Within r2SCAN molecular dynamics, the Ge PKA in ordered Si0.5Ge0.5 (space group F-43m, cubic) (144-atom simulation box at 0 K, 4 bonded Si neighbours, knock-on along [-0.2 -1 -0.57] at 29° to the direction towards one of them, Si atom 2.1 Å forward along the recoil axis and 1.2 Å off it) (remark: not checked against measurements; from the kinematics of one head-on collision with a free atom) is found to have a minimum Xe ion energy to give the threshold recoil (for any lasting damage) of 23.5 eV and a minimum electron energy to give the threshold recoil (for any lasting damage) of 485 keV.
Within r2SCAN molecular dynamics, the N PKA in AlN (space group P63mc, hexagonal) (192-atom wurtzite supercell at 0 K, primary knock-on atom bound to 4 Al, impulse approx. 3° from [0001] and 69° from aiming at a bonded neighbour, launch line offset 0.2 Å from the Al atom 3.1 Å ahead) (remark: not checked against measurements; from the kinematics of one head-on collision with a free atom) is found to have a minimum Xe ion energy to give the threshold recoil (for any lasting damage) of 203 eV and a minimum electron energy to give the threshold recoil (for any lasting damage) of 339 keV.